Calculated properties

We ran the RPA on formation and cohesion (on r²SCAN's orbitals) on TiTeS in P3m1, trigonal and found that its cohesive energy by the RPA is 4.28 eV per atom.
We ran the RPA on formation and cohesion (on r²SCAN's orbitals) on Sc₂AsSe in R3̄m, rhombohedral and found that its cohesive energy by the RPA is 4.93 eV per atom.
We ran the RPA on formation and cohesion (on r²SCAN's orbitals) on L21 Co₂MnGa and found that its cohesive energy by the RPA is 3.60 eV per atom.
We ran the RPA on formation and cohesion (on r²SCAN's orbitals) on C49 titanium disilicide and found that its cohesive energy by the RPA is 4.97 eV per atom.